Compound & Space group & Case & experiment & Theory & Remark & Result \\
\hline
Ga2Te5 (digallium pentatelluride) & I4/m & - & - & GGA-PBEsol & - & heat of formation -0.2 eV per atom \\
ordered Cd0.5Zn0.5O & P3m1 & +3% biaxial strain in the (0001) plane & - & GGA-PBE & doubtful: the gap is so narrow that the bands may be crossed or inverted & theoretical band gap 0.1 eV \\
anatase titania & - & -1% biaxial strain in the (110) plane & unstrained TiO2 (anatase, I41/amd): smallest direct gap = 3.5 eV & GW (G0W0 from PBE) & - & theoretical minimum direct band gap 3.924 eV \\
MoReSSe3 & P3m1 & at 1 GPa & - & LDA & - & average DOS within approximately ±0.2 eV of the Fermi level 0.547 states/eV per atom \\
Sr2PbTiO6 & P4/mmm & - & - & r²SCAN & - & directional harmonic mean hole mass ⟨1/mh*⟩⁻¹ 1.281 m_0 \\
Zr3Ti3In2C2 & Pmmm & - & - & SevenNet-l3i5 (machine-learned potential) & - & lowest zone-centre optic mode frequency (negative when imaginary) 73.20 1/cm \\
ordered AlAs0.5Sb0.5 & P-4m2 & -2% biaxial strain in the (001) plane & - & MACE-MPA-0 (machine-learned potential) & without LO-TO splitting & highest optical phonon frequency at Γ 320 1/cm \\
ordered Al0.5In0.5N & R3m & -1% biaxial strain in the (0001) plane & - & GGA-PBEsol & - & unit-cell parameter a 3.268 Å; cell length c 16.48 Å; calculated density 5.551 g cm⁻³; avg. NN distance rNN 1.944 Å; smallest first-neighbour distance of indium 2.091 Å; d_max from In to its first coordination shell 2.170 Å \\